First-principles data

HISS predicts that neutral antisite Co on the Zr sublattice (Co_Zr) (next to 8 Co and 6 Zr) in Zr-Co-Zn compound Zr3Co2Zn (P4/mmm) (24-atom cell) (remark: doubtful: the cells may be in different spin or electronic states, so their differences needn't come from the stated change) has a near-Fermi-level density of states (DOS, window half-width ≈ 0.4 eV) of 0.416 states/eV per atom and a net spin magnetisation per cell of 10.26 Bohr magnetons.
HSE06 gives SrAu2SnSe4 (strontium gold tin selenide) (I222) a computed electronic band gap of 1.05 eV.
LDA gives the (101) surface of PdS (P42/mmc) (12.1 Å film) a CBM depth below vacuum of 5.70 eV.
r2SCAN predicts that Zr3Pd2In (P4/mmm) has a near-Fermi-level density of states (DOS, window half-width ≈ 0.4 eV) of 0.862 states/eV per atom.
LDA predicts that La8RhGe5 (lanthanum rhodium germanide) (I-4) has a near-Fermi-level density of states (DOS, window half-width ≈ 0.4 eV) of 0.687 states/eV per atom.
HSE06 gives Ti6CBi2 (101) (I4/mmm) (19.4 Å film) a WF of 3.98 eV.
r2SCAN+D3(BJ) predicts that an In atom occupying a Zr lattice site (In_Zr) (next to 1 S and 5 Se) in ordered Hf0.5Zr0.5S0.75Se1.25 (Pm) (1 in 4) has an energy of substitution of 4.24 eV.
r2SCAN gives a (11-20)-oriented surface of Ir-Co-Pt compound IrCo4Pt (P-3m1) (7.8 Å film) an E_surf of 2.28 J/m2.
PBEsol gives the neutral Li vacancy (V_Li) (next to 4 Li and 4 Pd) in Li2PdSb (lithium palladium antimonide) (F-43m) (32-atom cell) a near-Fermi-level density of states (DOS, window half-width ≈ 0.4 eV) of 0.334 states/eV per atom.
HSE06 gives a (11-20)-oriented surface of Fe-Pt-Pd-Ni compound FePtPdNi (R3m) (5.3 Å film) a computed electronic band gap of 0.00 eV.
r2SCAN gives a (100)-oriented surface of Ra2PdO3 (radium palladium oxide) (Immm) (7.9 Å film) a WF of 1.80 eV.
HSE06 gives Ta substituting for Ir in NbIr3 (Pm-3m) (1 in 24) an energy of substitution of 0.89 eV.